Formula & Symmetry & Case & Functional & Result \\
\hline
In$_{10}$Sn$_4$Bi & I4/m, tetragonal & - & DFT (PBEsol) & density of states within about 0.4 eV of the Fermi level 0.412 states/eV per atom \\
TaAuZn$_2$ & Cmmm, orthorhombic & - & DFT (r2SCAN) & volume 15.7 Å³ per atom \\
VMoS$_3$Se & Cm, monoclinic & - & r2SCAN+D3(BJ) & lattice constant a 5.557 Å; lattice constant b 3.208 Å; lattice constant c 12.36 Å; density 4.909 g/cm³; mean distance to the nearest neighbour 2.399 Å; mean distance from V to its 6 nearest neighbours 2.362 Å \\
Nb$_4$VIr$_5$ & P4/mmm, tetragonal & (110) slab, t$_{film}$ = 8.0 Å & DFT (r2SCAN) & theoretical band gap 0.00 eV \\
BaCuBiTe$_3$ & P$\bar{1}$, triclinic & neutral missing Cu atom (v$_{Cu}$), cell size N$_{atoms}$ = 36 & hybrid DFT (HSE06) & theoretical widest gap near the Fermi level 1.174 eV; theoretical gap between filled and empty levels 0.000 eV \\
Cd$_3$SSe$_2$ & P6$_3$mc, hexagonal & (10$\bar{1}$0) slab, t$_{film}$ = 7.3 Å & PET-OMAD-S (machine-learned potential) & surface energy 0.31 J/m² \\
ordered CdSe$_{0.5}$Te$_{0.5}$ & Pmn2$_1$, orthorhombic & (100) slab, t$_{film}$ = 6.7 Å & HSE06@PBE & theoretical smallest direct gap 2.170 eV \\
LaRuPdSi$_2$ & I$\bar{4}$m2, tetragonal & - & DFT (PBEsol) & theoretical band gap 0.00 eV \\